Simulation summary

With r²SCAN ΔSCF on r²SCAN+rVV10 geometries, we obtain for a surface Al atom (bonded to 6 Ni and 2 Al, and to O of the adsorbate; 0.2 Å above the adsorbate-free surface's top heavy atom; one of 2 alike) beside intact adsorbed MoO2Cl2 on pristine NiAl (110) facet (coverage 1.08 per nm²) (remark: its lab check passed, but had no case like this) a core-level Al 2p3/2 binding-energy shift (relative to the substrate's own line) of 0.42 eV, an initial-state part of the Al 2p3/2 shift (relative to the substrate's own line) of 0.40 eV and a final-state (screening) part of the Al 2p3/2 shift (relative to the substrate's own line) of 0.02 eV.
With DFT (PBEsol), we obtain for the band of the Ge-H stretch of GeH bonded to Ge and two Si (one mode per cell) at the reacting site before the step Si-H* + MoO2Cl2 → Si-MoO2Cl* + HCl on Si0.5Ge0.5(100)-(2×1):H (one H bonded to each dimer atom) (1.2 nm² cell) (remark: one random arrangement of the alloy) a harmonic wavenumber of 2005 cm-1.
Calculations on the removal of one surface atom as GaBr3(g) on initially bare amorphous InGaZnO4, after adsorbing 6.0 HBr per nm² (1.16 nm² cell) with rev-vdW-DF2//r²SCAN+rVV10 (remark: not checked against measurements; a rebuilt layer, which a real surface needn't reach; an upper bound; one patch of a glass that a learned potential made) yield a removal energy (at the easiest site found, with any ligands taken from the surface) of 3.22 eV.
With r2SCAN meta-GGA, we obtain for an added nitrogen atom in amorphous Ti42Si8N50 (in one cell, at the highest saddle of the easiest endless path, with nearby atoms Ti 1.94, Si 2.01, Ti 2.06 Å away) (remark: a learned potential made the glass) an imaginary vibrational frequency of N in the fixed host (lowest of three modes) of 102 cm⁻¹, a vibrational frequency of N in the fixed host (middle of three modes) of 444 cm⁻¹ and a vibrational frequency of N in the fixed host (highest of three modes) of 523 cm⁻¹.
Calculations on the reaction Ir(acac)(CO)2* + O* → Ir(CO)2* + CH3C(O)2CHC(CH3)O* on Ir(211) (acac: acetylacetonate) with r²SCAN+rVV10//rev-vdW-DF2 (remark: this method puts whole depositions too far uphill) yield a reaction energy (each species adsorbed separately) of 0.56 eV.
Calculations on the Ti + V system (two neutral atoms in free space) (lowest electronic state found, head-on collision, by centre-of-mass energy) with scalar-relativistic CCSD(T) (remark: not checked against measurements) yield a distance of closest approach (at 10 eV) of 1.303 Å, a distance of closest approach (at 30 eV) of 1.125 Å, a distance of closest approach (at 100 eV) of 0.897 Å, a distance of closest approach (at 300 eV) of 0.692 Å, a distance of closest approach (at 1000 eV) of 0.495 Å and a distance of closest approach (at 3000 eV) of 0.3314 Å.
With ωB97M-V//ωB97X-D3(BJ), we obtain for the gas-phase dissociative electron attachment e⁻ + CHF2CH2 → CH2=CF2 + H⁻ (parent molecule: 2,2-difluoroethyl radical) (remark: not checked against measurements) a thermochemical threshold energy at 0 K of 0.72 eV.
With ωB97M-V/SMD//B3LYP-D4 with 12 explicit outer waters, we obtain for [Co(C4H5O6)(H2O)4]⁺ in aqueous solution (octahedral, quartet, ligand bound by 1 alcohol OH and 1 carboxyl O, protonated at alcohol O, carboxyl O and coordinated alcohol O; ligand, in any protonation state: L-tartrate) a total intrinsic atomic orbital charge on the outer waters of 0.39 e.
With one-shot HSE06 on r²SCAN+rVV10 orbitals and geometries, we obtain for a substrate-free Hf0.5Zr0.5O2 film 6 cation layers thick, cut parallel to the (110) plane of the tetragonal P42/nmc crystal (indexed on a 3.6 × 3.6 × 5.2 Å cell, Hf and Zr in alternate planes, with 1 × (O replaced by 2 F) on each face per 26 Å² cell) (remark: not checked against measurements; it may have no barrier to the lower form; only metastable; the k-mesh can miss a band edge) an ionisation energy (face with the higher vacuum level) of 9.01 eV, an ionisation energy (face with the lower vacuum level) of 8.94 eV, an electron affinity (face with the higher vacuum level) of 3.43 eV, an electron affinity (face with the lower vacuum level) of 3.37 eV and a calculated band gap (counting any surface states) of 5.6 eV.
Calculations on the Fe_Ti–V_O pair at a (100)-oriented 180° domain wall of tetragonal PbTiO3 (with a and b clamped to SrTiO3, charge +1, defect at (0.5, 0.5, 0.5) and (0, 0.5, 0.5) of the non-polar parent's cell, one defect per 65 Å² of wall, wall moving held flat) with PBEsol on r²SCAN+rVV10 geometries (remark: not checked against measurements; uncorrected for its images' field, which can attract the wall) yield a barrier for the wall to step through the defect (easier direction) of 0.093 eV, a barrier for the wall to step through the defect (harder direction) of 0.333 eV, a highest overall climb for the wall to pass the defect (easier direction) of 0.619 eV and a highest overall climb for the wall to pass the defect (harder direction) of 0.620 eV.
With HSE06 hybrid DFT, we obtain for technetium in an interstitial position (Tc_i) in Si (in its lowest form at each charge) a transition level above the valence band top at a hydrostatic volume change of -1.5% (+1/0) of 0.609 eV, a transition level above the valence band top at a hydrostatic volume change of +1.5% (+1/0) of 0.627 eV, a transition level above the valence band top at -2% biaxial strain in the (001) plane in the most favourable orientation (+1/0) of 0.464 eV, a transition level above the valence band top at +2% biaxial strain in the (001) plane in the most favourable orientation (+1/0) of 0.430 eV, a transition level above the valence band top at -1% strain under uniaxial stress along [110] in the most favourable orientation (+1/0) of 0.533 eV and a transition level above the valence band top at +1% strain under uniaxial stress along [110] in the most favourable orientation (+1/0) of 0.575 eV.
With r2SCAN meta-GGA, we obtain for boron at the coherent interface between Ir(111) and Ru(0001) (one solute atom per 0.77 nm², matched at 1:1 surface cells, rotated by 0°, Ru strained by 0.5% and 0.5%) (remark: not checked against measurements; an idealized interface, with no sites tried inside the Ru; the conductor would break within itself first) a free-surface segregation energy from an interstitial site in bulk Ir (negative if bound) (solute on the Ru fracture surface) of -1.08 eV.
Calculations on MoO2Cl2 adsorbed on a full inhibitor layer of CF3COOH (bound by CF3COOH → C2O2F3* + ½ H2; 5.6 per nm²) on TiN(100) (clean surface) (1.78 nm² cell, gas at 10 Pa) with transition-state theory on rev-vdW-DF2//r²SCAN+rVV10 (remark: not checked against measurements; with estimated vibrations) yield a log10 of the equilibrium fractional coverage by the intact molecule, ignoring reactions (400 °C) of -11.8.
With r²SCAN with spin–orbit coupling + Boltzmann transport with a constant mean free path, we obtain for LaRhIn5 (space group #123) (r2SCAN structure) (remark: not checked against measurements) a transverse orbital magnetoresistance Δρ/ρ (averaged over three axes, with field times mean free path at 100 T nm) of 2.3 %, a transverse orbital magnetoresistance Δρ/ρ (averaged over three axes, with field times mean free path at 1000 T nm) of 44 %, a longitudinal orbital magnetoresistance Δρ/ρ (averaged over three axes, with field times mean free path at 100 T nm) of 0.71 % and a longitudinal orbital magnetoresistance Δρ/ρ (averaged over three axes, with field times mean free path at 1000 T nm) of 11 %.
Calculations on a substitutional copper impurity at the hafnium site (Cu_Hf) in m-HfO2 (charge -1, spin 1, about C1 symmetry, nucleus: Hf with 7 O at 2.04 to 2.24 Å, 3.08 Å from the atom with the most spin) with HSE06 hybrid DFT (remark: hardly checked against measurements for such a metal; the ground state is unsure; the isotropic part lacks core polarization) yield a principal ¹⁷⁷Hf hyperfine value (smallest in size) of -5.05 MHz, a principal ¹⁷⁷Hf hyperfine value (middle in size) of -5.86 MHz and a principal ¹⁷⁷Hf hyperfine value (largest in size) of -6.04 MHz.
Calculations on wurtzite-structure GaN with 50% of its cation sites occupied by Y (stress-free, one quasi-random Ga24Y24N48 cell, uniform polarization reversal through the layered hexagonal structure) with DFT (PBEsol) (remark: the same calculation in r2SCAN+rVV10 missed its lab check; real films switch at far lower fields) yield an intrinsic coercive field from the path's steepest slope (forward) of 12.8 MV/cm and an intrinsic coercive field from the path's steepest slope (backward) of 12.7 MV/cm.
With r2SCAN meta-GGA, we obtain for Al_W-V_W pair in Al5W (space group #182) (remark: not checked against measurements; its lowest form is Al vacancy plus 2 × Al on W's site; uses lower magnetic states in which it wasn't relaxed) a migration volume (along c) of 3.5 Å³, a Vineyard attempt frequency (along c) of 870 THz and a magnitude of the saddle's imaginary frequency (along c) of 2.7 THz.
With harmonic transition-state theory on r²SCAN+rVV10//rev-vdW-DF2, we obtain for the reaction Mo((CH3)3CN)2Cl2* + AlH3* → Mo((CH3)3CN)2Cl* + AlH3Cl* on Mo(110) (remark: the same calculation in rev-vdW-DF2 missed its lab check on barriers; a lower path, on which other bonds change too, may exist; the barrier may be far too high, as the path may not begin at the reactant's lowest pose) a log10 of the forward rate constant in s⁻¹ (200 °C, per site at unit coverages) of 3.8, a log10 of the forward rate constant in s⁻¹ (300 °C, per site at unit coverages) of 5.2 and a log10 of the forward rate constant in s⁻¹ (400 °C, per site at unit coverages) of 6.2.
Calculations on layered Al-doped Pca2₁ HfO2, Al on 6.25% of cation sites filling adjacent cation planes ⊥ b in turn, with compensating vacancies on 1.56% of O sites (stress-free, Hf30Al2O63 cell, uniform polarization reversal with the polar and spacer layers swapping roles) with r²SCAN+rVV10 yield a mean travel of the anions relative to the cations of 0.480 Å and an effective charge of an anion over its travel of -1.94 e.
With PBE0-D3(BJ)//ωB97X-D3(BJ), we obtain for the Ru(CO)2⁻ + NH3 channel of dissociative attachment to Ru(CO)2(NH3) in the gas phase (remark: not checked against measurements) a thermochemical threshold energy at 0 K of 0.05 eV.
With HSE06 hybrid DFT, we obtain for an O vacancy with added 2 H near the interface of amorphous Al2O3 on amorphous InGaZnO4 (0.2 Å into the amorphous InGaZnO4 from interface 1) (remark: one site in one model) a net spin moment (charge state +2) of 0.00 μB.
With PBE0-D3(BJ), we obtain for the gas-phase reaction Cu(hfac)2(NH2Me) → Cu(hfac)2 + MeNH2 (hfac: hexafluoroacetylacetonato) (remark: this method missed its lab check) a bond dissociation enthalpy at 298 K of 72.4 kJ/mol and a reaction entropy at 298 K and 1 bar of 147 J/(mol K).
With r²SCAN+rVV10, we obtain for isolated magnesium atom on a free-standing hexagonal BN monolayer with a quadruple vacancy, formed by removing one N atom and the three atoms bonded to it (where it lands, in a periodic sheet of 68 atoms) a highest filled level relative to the vacuum (on the atom's side) of -5.93 eV and a lowest empty level relative to the vacuum (on the atom's side) of -5.49 eV.
With r²SCAN+rVV10, we obtain for a stack of α-In2Se3-type Ga2Se3 (fourfold side down), α-In2Se3-type Ga2Se3 (fourfold side down) and α-In2Se3-type Ga2Se3 (fourfold side up) (bottom to top) in AbBcA BaAcB AcBbA stacking (sites lettered from the bottom, anions in capitals) (remark: not checked against measurements) a share of the conduction band minimum on layer 2 from the bottom of 3 % and a share of the conduction band minimum on layer 3 from the bottom of 0.00 %.